First-principles data

the transition state of the gas-phase protolysis TaH3Cp2 + CH3SH → TaH3(CH3S)Cp + CpH (singlet pathway) was studied in ωB97X-D3(BJ), where its H-C distance (forming bond) equals 1.33 Å and its H-C Mayer bond order (forming bond) equals 0.49.
the product complex of the gas-phase silylation MnCp2 + SiH4 → Mn(SiH3)Cp + CpH (sextet) was studied in ωB97X-D3(BJ), where its H-C distance (bond that the reaction forms) equals 1.10 Å and its H-C Mayer bond order (bond that the reaction forms) equals 0.91.
Within ωB97X-D3(BJ), the proton-transfer transition state of the gas-phase ligand exchange In(CH3)3 + (CH3)2NNH2 → In(CH3N(CH3)NH)(CH3)2 + CH4 (singlet pathway) is found to have a H-C distance (forming bond) of 1.42 Å and a H-C Mayer bond order (forming bond) of 0.51.
Within ωB97X-D3(BJ), the transition state of the gas-phase protolysis SiI2(CH3)(N(CH3)2) + HI → SiI3N(CH3)2 + CH4 (singlet pathway) is found to have a H-C distance (forming bond) of 1.19 Å and a H-C Mayer bond order (forming bond) of 0.58.
the transition state of the gas-phase protolysis Ru(EtCp)(dmpd) + HCOOH → Ru(HCOO)(dmpd) + EtCpH (singlet path; EtCpH: 1-ethylcyclopentadiene, dmpd: 2,4-dimethylpentadienyl) was studied in ωB97X-D3(BJ), where its H-C distance (forming bond) equals 1.14 Å and its H-C Mayer bond order (forming bond) equals 0.81.
the transition state of the gas-phase protolysis NiCp2 + CH3CH2OH → Ni(CH3CH2O)Cp + CpH (on the triplet surface) was studied in ωB97X-D3(BJ), where its H-C distance (forming bond) equals 1.29 Å and its H-C Mayer bond order (forming bond) equals 0.59.
Within ωB97X-D3(BJ), the reactant complex of the gas-phase protolysis Pt(MeCp)(CH3)2F + HF → Pt(MeCp)(CH3)F2 + CH4 (singlet) is found to have a H-C distance (bond that the reaction forms) of 3.62 Å and a H-C Mayer bond order (bond that the reaction forms) of 0.00.
Within ωB97X-D3(BJ), the proton-transfer transition state of the gas-phase ligand exchange Co(CH2CHCH2)(CO)3 + HN(CH3)2 → Co(N(CH3)2)(CO)3 + CH3CHCH2 (on the triplet surface) is found to have a H-C distance (forming bond) of 1.40 Å and a H-C Mayer bond order (forming bond) of 0.64.